Computed values

Crystal, Symmetry, Method, Result, measured
Ge2 Lu1 Mn2, "I4/mmm, #139", r2SCAN meta-GGA, calculated density 8.28 g/cm3; energy above the lowest-energy combination of other phases -18 meV per atom; cohesive energy of the solid 4.21 eV per atom; Fermi-level density of states 0.62 per eV per atom, -
vacancy-ordered double perovskite Rb2SnBr6, -, r²SCAN+rVV10, calculated density 4.30 g/cm3; energy above the lowest-energy combination of other phases -103 meV per atom; cohesive energy of the solid 2.96 eV per atom, -
As2 Ca2 Mn2 O1, "C2/m, #12", r2SCAN meta-GGA, calculated density 4.48 g/cm3; energy above the lowest-energy combination of other phases 137 meV per atom; cohesive energy of the solid 4.18 eV per atom, -
Cl1 Y1, "R-3m, #166", r²SCAN+D4, calculated density 3.67 g/cm3; energy above the lowest-energy combination of other phases 40 meV per atom; Fermi-level density of states 0.57 per eV per atom, -
As23 Ir8 Ta1, "Pm, #6", r2SCAN meta-GGA, calculated density 9.16 g/cm3; energy above the lowest-energy combination of other phases 82 meV per atom; cohesive energy of the solid 4.53 eV per atom, -
Ag2 Hg1 S2 Se2 Si1, "C2, #5", r2SCAN meta-GGA, calculated density 5.80 g/cm3; energy above the lowest-energy combination of other phases 37 meV per atom; cohesive energy of the solid 3.09 eV per atom, -
Au3 Ga1 Pd6, "P2_1/m, #11", r2SCAN meta-GGA, calculated density 13.80 g/cm3; energy above the lowest-energy combination of other phases 5 meV per atom; cohesive energy of the solid 4.02 eV per atom; Fermi-level density of states 0.53 per eV per atom, -
hcp Cd, P63/mmc, r2SCAN meta-GGA, calculated density 8.44 g/cm3; cohesive energy of the solid 1.07 eV per atom; Fermi-level density of states 0.229 per eV per atom, "density = 8.64 g/cm³ (hcp, 293 K), cohesive energy = 1.16 eV per atom (sublimation energy)"
3R-CuScO2, -, r²SCAN+rVV10, calculated density 4.63 g/cm3; energy above the lowest-energy combination of other phases 25 meV per atom; cohesive energy of the solid 6.13 eV per atom, -
O5 Sc2 Sn1, "C2/c, #15", r2SCAN meta-GGA, calculated density 4.55 g/cm3; energy above the lowest-energy combination of other phases 196 meV per atom; cohesive energy of the solid 6.11 eV per atom, -
Al1 C1 O1 Sc1, "P6_3mc, #186", r2SCAN meta-GGA, calculated density 3.58 g/cm3; energy above the lowest-energy combination of other phases -36 meV per atom; cohesive energy of the solid 6.45 eV per atom, -
C3 Se2 Tb6, "C2/m, #12", r2SCAN meta-GGA, calculated density 8.00 g/cm3; energy above the lowest-energy combination of other phases -7 meV per atom; Fermi-level density of states 0.32 per eV per atom, -
Ba24 Mo1 O36 Zr5, "P-3, #147", r2SCAN meta-GGA, calculated density 6.09 g/cm3; energy above the lowest-energy combination of other phases 52 meV per atom; cohesive energy of the solid 5.84 eV per atom, -
Ag1 B1 Hg2 Se4, "I-4, #82", r²SCAN+rVV10, calculated density 7.31 g/cm3; energy above the lowest-energy combination of other phases 49 meV per atom; cohesive energy of the solid 2.88 eV per atom, -
Zr4GeTe5, C2/m, r²SCAN+rVV10, calculated density 6.49 g/cm3; energy above the lowest-energy combination of other phases 68 meV per atom; cohesive energy of the solid 5.04 eV per atom; Fermi-level density of states 0.48 per eV per atom, -
Nb1 O1, "Pm-3m, #221", r2SCAN meta-GGA, calculated density 7.23 g/cm3; cohesive energy of the solid 6.85 eV per atom; Fermi-level density of states 0.346 per eV per atom, "density = 7.27 g/cm³ (NaCl-related), cohesive energy = 7.3 eV per atom (heat of atomization of crystalline solid)"